Calculations on a (0 1 0)-oriented Ge3K2LiRbSi surface [Pnma] with r²SCAN yield a surface energy γ of 0.3 J/m2.
Calculations on a (1 1 1)-oriented As3La2LiRh4 surface [P-4m2] with r²SCAN yield a surface energy γ of 1.1 J/m2.
With PBEsol, we obtain for a (1 0 0)-oriented Cr2LaN6Th2 surface [I4/mmm] a surface energy γ of 1.4 J/m2.
Calculations on a (10-10)-oriented Cr7LaNi6O18 surface [R-3] with r²SCAN yield a surface energy γ of 1.8 J/m2.
With r²SCAN, we obtain for a (10-10)-oriented FN4SiY3 surface [P63mc] a surface energy γ of 1.2 J/m2.
Calculations on a (3 3 1)-oriented BCo8 surface [Fm-3m] with r²SCAN yield a surface energy γ of 2.4 J/m2.
With r²SCAN, we obtain for a (20-21)-oriented CN4Zr2 surface [P63/mmc] (remark: may be polar) a surface energy γ of 1.3 J/m2.
Calculations on a (1 1 1)-oriented BaFO2 surface [Cmme] with r²SCAN (remark: perhaps lowered by a distortion) yield a surface energy γ of 0.3 J/m2.
Calculations on the (104) surface of Co3Cu5 [P4/mmm] with r²SCAN yield a surface energy γ of 1.9 J/m2.
With r²SCAN, we obtain for a (1 0 3)-oriented GeLi2Mn surface [I4/mmm] a surface energy γ of 0.3 J/m2.
With r²SCAN, we obtain for a (2 1 0)-oriented rocksalt vanadium monohydride surface a surface energy γ of 1.7 J/m2.
Calculations on a (1 0 1)-oriented B4Fe2Mo surface [Immm] with r²SCAN yield a surface energy γ of 2.1 J/m2.
Calculations on a (1 1 0)-oriented B2Mg2Rh5V surface [P4/mbm] with r²SCAN yield a surface energy γ of 2.2 J/m2.
With r²SCAN, we obtain for the (100) surface of ZnNiCr4Te8 [F-43m] a surface energy γ of 0.5 J/m2.
Calculations on a (1 1 2)-oriented B4Mn2W surface [Immm] with r²SCAN yield a surface energy γ of 1.9 J/m2.
With r²SCAN, we obtain for the (010) surface of Nb4As3 [Cmcm] a surface energy γ of 1.4 J/m2.
With r²SCAN+rVV10, we obtain for a (0 0 1)-oriented monoclinic dinitrogen tetraoxide surface a surface energy γ of 0.1 J/m2.
With r²SCAN, we obtain for a (0001)-oriented As3LaLi6 surface [R-3m] a surface energy γ of 0.6 J/m2.
Calculations on a (1 1 0)-oriented BaCs2SnTe4 surface [I-42m] (another termination) with r²SCAN+rVV10 (remark: may be polar) yield a surface energy γ of 0.5 J/m2.
Experimentally, Al2O3 (phase not stated) has a mean surface energy of 0.905 J/m² (face). Calculations on a (2 0 1)-oriented Rh2O3(II)-type aluminum(III) oxide surface with r²SCAN yield a surface energy γ of 1.7 J/m2.
Calculations on the (1 0 0) face of Cu3NbS4 (copper niobium sulfide) [I-4] with r²SCAN yield a surface energy γ of 0.6 J/m2.
Calculations on a (1 0 1)-oriented F6FeKPd surface [I4/mmm] with r²SCAN+U (remark: may be polar) yield a surface energy γ of 0.7 J/m2.
Calculations on a (20-21)-oriented MnMoRu6 surface [P-6m2] with r²SCAN+rVV10 yield a surface energy γ of 3.2 J/m2.
With r²SCAN, we obtain for a (1 1 2)-oriented BCoMn surface [Pnma] a surface energy γ of 2.4 J/m2.